Calculated properties

Within HSE06 + spin-orbit coupling, p-type carriers in Cd1 Sb2 in I4₁22 is found to have a Seebeck coefficient at 300 K and a carrier concentration of 1e+18 cm⁻³ of 402 μV K⁻¹, a Seebeck coefficient at 300 K and a carrier concentration of 1e+19 cm⁻³ of 254 μV K⁻¹, a Seebeck coefficient at 300 K and a carrier concentration of 1e+20 cm⁻³ of 172 μV K⁻¹ and a Seebeck coefficient at 300 K and a carrier concentration of 1e+21 cm⁻³ of 66 μV K⁻¹.